Computed values

Within BLYP, the (0 0 1) facet of Ti4In2C (I41/amd) (19.1 Å thick film) (remark: doubtful: it includes the strain energy of another functional's geometry) is found to have a surface formation energy of 0.7 J m-2.
Within r²SCAN, the (1 1 1) facet of body-centered cubic strontium (5.4 Å thick film) is found to have a surface formation energy of 0.4 J m-2.